DFT results

near-interface O vacancy with 2 N substituting for 2 adjacent O in model 2 of a-SiO$_{2}$ on a-InGaZnO$_{4}$, 0.5 Å into the amorphous InGaZnO4 from interface 2; r2SCAN (remark: one site in one model; the glass itself may hold the carrier; involves a charge at which two N have bonded as N2 or its anion; the defect moves or rebonds away from this site; an unsure charge correction; the same calculation in HSE06 missed its lab check); E(+6/+5) − E$_{V}$, with E$_{V}$ of amorphous InGaZnO$_{4}$ 0.34 eV